Calculated properties

HSE06 predicts that Y$_{6}$Cu$_{4}$AgAu [I4/mmm] has a density of states within about 0.4 eV of the Fermi energy of 0.529 states/eV per atom, an ω$_{max}$(Γ) of the simulation cell of 166.5 cm-1 and a ΔH$_{mix}$ relative to Y$_{3}$Cu$_{2}$Au (P4/mmm) and Y$_{3}$Cu$_{2}$Ag (P4/mmm) of -1.598 meV per atom.

r2SCAN predicts that iridium substituting for cobalt (site 1 of 3) in Co$_{6}$Pd [R$\bar{3}$m] (with 16.7% iridium) has a density of states within about 0.4 eV of the Fermi energy of 0.915 states/eV per atom, a spin polarization near E$_{F}$ of -60.94 %, a net spin magnetic moment per cell of 10.29 Bohr magnetons and a highest spin magnetic moment among all atomic sites of 2.043 Bohr magnetons.

PBEsol gives the neutral oxygen self-interstitial in Sr$_{4}$TiCoO$_{8}$ [Cmmm] (28-atom simulation cell) a density of states within about 0.4 eV of the Fermi energy of 0.331 states/eV per atom, a spin polarization near E$_{F}$ of -60.31 % and a highest spin magnetic moment among all atomic sites of 0.695 Bohr magnetons.

AM05 gives a neutral titanium vacancy in TiCr$_{2}$Mn [F$\bar{4}$3m] (32-atom simulation cell) a density of states within about 0.4 eV of the Fermi energy of 0.914 states/eV per atom, a spin polarization near E$_{F}$ of -0.10 %, a net spin magnetic moment per cell of 0.270 Bohr magnetons and a highest spin magnetic moment among all atomic sites of 0.052 Bohr magnetons.